The (Sc$_{\mathrm{Hf}}$ + Al$_{\mathrm{Hf}}$) complex in monoclinic hafnium dioxide (charge -1, spin 1/2, about C1 symmetry, nucleus: Hf with 7 O at 2.07 to 2.22 Å, 3.14 Å from the atom with the most spin) was studied in DD-PBE0 on HSE06 geometries (remark: this charge is never the stable one; the isotropic part lacks core polarization), where its isotropic component of the ¹⁷⁷Hf hyperfine tensor equals -7.27 MHz and its dipolar ¹⁷⁷Hf hyperfine coupling constant T (A∥ = a$_{iso}$ + 2T) equals -0.30 MHz.